Simulation summary

Task: estimate the GGA-PBEsol result for NaRb3S2 in P-4m2, tetragonal.
Answer: conduction-band effective mass 0.33 m₀

Q: What does SCAN+rVV10 give for Ga2N5Sc3 in I-4m2, tetragonal (-3.6% (001) biaxial strain, out-of-plane dimension fixed)?
A: The conduction-band effective mass is 0.84 m₀.

Q: What does mBEEF give for Li2O6SeSi in R3, rhombohedral?
A: The conduction-band effective mass is 0.97 m₀.

Task: estimate the LDA result for AgGaS2 in P3m1, trigonal (uniaxially strained by +3% along [11-20], zero transverse strain) (remark: doubtful: the cells may differ in a second way, such as a distortion that only some of them made, so their differences needn't come from the stated change).
Answer: conduction-band effective mass 0.29 m₀

Q: What does GGA-PBEsol give for Br2CsF4Rb in R-3m, rhombohedral?
A: The conduction-band effective mass is 1.55 m₀.

Q: What does GGA-PBEsol give for BaCa3O12 in C2 (remark: doubtful: two programs disagree under PBEsol)?
A: The conduction-band effective mass is 2.51 m₀.

Q: What does r²SCAN give for F8SbTl in Amm2, orthorhombic?
A: The conduction-band effective mass is 0.39 m₀.

Q: What does r2SCAN+D3(BJ) give for C10H12N2O8S2 in P-1, triclinic (remark: doubtful)?
A: The conduction-band effective mass is 5.92 m₀.

Task: estimate the MS-PBEl result for Al8C2S7O in Cm (-0.75% biaxial strain in the (010) plane).
Answer: conduction-band effective mass 0.35 m₀

Task: estimate the AK13 result for Ga4SSe3 in P63mc, hexagonal (at a pressure of 4.5 GPa).
Answer: conduction-band effective mass 0.49 m₀

Q: What does r²SCAN give for stannite-type CuInMn2Se4 in I-42m, tetragonal?
A: The conduction-band effective mass is 0.23 m₀.

Task: estimate the r²SCAN result for CuMnO2 in P-1 (+2% biaxial strain in the (001) plane).
Answer: conduction-band effective mass 1.06 m₀

Task: estimate the r2SCAN+D3(BJ)-ATM result for C10H6S2 in P-1, triclinic.
Answer: conduction-band effective mass 1.49 m₀

Task: estimate the SCAN result for AsAuO6Sr2 in C2/m, monoclinic (remark: doubtful).
Answer: conduction-band effective mass 3.13 m₀

Q: What does MN15-L give for Cd3MgS2Te2 in Pmm2, orthorhombic ((100) plane strained biaxially by +1.6%)?
A: The conduction-band effective mass is 0.15 m₀.

Task: estimate the SG4 result for Cd4HgTe6Zn in P3m1, trigonal.
Answer: conduction-band effective mass 0.04 m₀